DFT results

transition-state theory on HSE06-D3(BJ)//r²SCAN+rVV10 predicts that the reaction GeH4(g) + H* → GeH3* + H2(g) (exchange with a surface group; the molecule's Ge atom gives one of its own H atoms to the leaving group, and takes the surface's) at a surface Si atom on hydrogen-passivated silicon (001) 2×1 surface at +1.5% strain parallel to the surface (2.44 nm² simulation cell) (remark: not checked against measurements; a lower path may exist) has a log10 of the number of barrier crossings per second per free site from the gas at 1 Torr, 400 °C of -9.4, a log10 of the number of barrier crossings per second per free site from the gas at 1 Torr, 600 °C of -6.0, a log10 of the number of barrier crossings per second per free site from the gas at 1 Torr, 800 °C of -3.8, a log10 of the number of barrier crossings per second per free site from the gas at 1 Torr, 1000 °C of -2.3, a log10(k/s⁻¹) from the adsorbed state at 400 °C of -2.4 and a log10(k/s⁻¹) from the adsorbed state at 600 °C of 1.3.
transition-state theory on RPBE//r²SCAN+rVV10 gives the reaction O-WF5* + H → O-WF4* + HF (ligand's removal by a hydrogen atom; following O-H* + WF6 → O-WF5* + HF; the grafted W is bonded to one O of the surface) on α-cristobalite SiO2(101) with 4.9 single silanols per nm² (1.63 nm² cell) (remark: not checked against measurements) a log10 of the number of barrier crossings per second per free site from the gas at 1 Torr and 100 °C of -0.4, a log10 of the number of barrier crossings per second per free site from the gas at 1 Torr and 200 °C of 0.8, a log10 of the number of barrier crossings per second per free site from the gas at 1 Torr and 300 °C of 1.7 and a log10 of the number of barrier crossings per second per free site from the gas at 1 Torr and 400 °C of 2.3.
transition-state theory on RPBE//r²SCAN+rVV10 gives the reaction N-SiCl3* + N2H4 → N-SiCl2(NHNH2)* + HCl (co-reactant's ligand exchange; following N-H* + SiCl4 → N-SiCl3* + HCl; the grafted Si is bonded to one NH of the surface) on β-Si3N4(0001) with 6.0 NH2 and 6.0 NH per nm² (1.50 nm² cell) (remark: r2SCAN+rVV10 missed its lab check on barriers; the products lie above the transition state) a log10 of the number of barrier crossings per second per free site from the gas at 1 Torr, 100 °C of -10.4, a log10 of the number of barrier crossings per second per free site from the gas at 1 Torr, 200 °C of -8.1, a log10 of the number of barrier crossings per second per free site from the gas at 1 Torr, 300 °C of -6.5 and a log10 of the number of barrier crossings per second per free site from the gas at 1 Torr, 400 °C of -5.4.
transition-state theory on RPBE//r²SCAN+rVV10 gives the reaction AsH3(g) → AsH2* + H* (dissociative adsorption; AsH2 goes to the Si atom and H to the Ge atom) at the two atoms of one dimer (bare Si and bare Ge) on otherwise hydrogen-covered silicon (001)-(2×1) surface (2.36 nm² simulation cell) (remark: r2SCAN+rVV10 missed its lab check on barriers) a log10 of the number of barrier crossings per second per free site from the gas at 1 Torr, 400 °C of 0.3, a log10 of the number of barrier crossings per second per free site from the gas at 1 Torr, 600 °C of 0.8, a log10 of the number of barrier crossings per second per free site from the gas at 1 Torr, 800 °C of 1.2, a log10 of the number of barrier crossings per second per free site from the gas at 1 Torr, 1000 °C of 1.5, a log10(k/s⁻¹) from the adsorbed state at 400 °C of 8.7 and a log10(k/s⁻¹) from the adsorbed state at 600 °C of 9.6.
transition-state theory on rev-vdW-DF2//r²SCAN+rVV10 gives the etch step SOCl2(g) → Cl (on 1 Ti) + SOCl (on 1 O and 1 Ti) (SOCl2 breaking its S-Cl bond) on clean TiO₂ anatase (101) (lateral cell size: 1.16 nm²) (remark: not checked against measurements) a decadic logarithm of the barrier-crossing frequency per vacant site in s⁻¹ from the gas at 1 Torr and 25 °C of 4.3, a decadic logarithm of the barrier-crossing frequency per vacant site in s⁻¹ from the gas at 1 Torr and 250 °C of 2.5, a decadic logarithm of the barrier-crossing frequency per vacant site in s⁻¹ from the gas at 1 Torr and 600 °C of 1.7, a log10(k/s⁻¹) for barrier crossing from the adsorbed state at 25 °C of 5.5, a log10(k/s⁻¹) for barrier crossing from the adsorbed state at 250 °C of 8.3 and a log10(k/s⁻¹) for barrier crossing from the adsorbed state at 600 °C of 9.8.
transition-state theory on ωB97M-V//r²SCAN+rVV10 predicts that the reaction SiH2(g) + H* → SiH3* (insertion in a surface bond) at a surface Si atom at a step's edge on H-terminated 4H-SiC(0001̄) with bilayer steps (2.62 nm² simulation cell) (remark: not checked against measurements; a structure isn't fully relaxed) has a log10 of the number of barrier crossings per second per free site from the gas at 1 Torr, 1100 °C of 4.7, a log10 of the number of barrier crossings per second per free site from the gas at 1 Torr, 1350 °C of 4.4 and a log10 of the number of barrier crossings per second per free site from the gas at 1 Torr, 1600 °C of 4.3.
transition-state theory on HSE06-D3(BJ)//r²SCAN+rVV10 predicts that the reaction Ge-H* + InMe3 → Ge-InMe2* + CH4 (ligand exchange on a hydrogen-ended surface) on Ge(100)-(2×1), with one H on each dimer atom (1.28 nm² cell) (remark: not checked against measurements) has a log10 of the number of barrier crossings per second per free site from the gas at 1 Torr, 100 °C of -3.3, a log10 of the number of barrier crossings per second per free site from the gas at 1 Torr, 200 °C of -2.6, a log10 of the number of barrier crossings per second per free site from the gas at 1 Torr, 300 °C of -2.1, a log10 of the number of barrier crossings per second per free site from the gas at 1 Torr, 400 °C of -1.7, a log10(k/s⁻¹) from the adsorbed state at 100 °C of 0.7 and a log10(k/s⁻¹) from the adsorbed state at 200 °C of 3.2.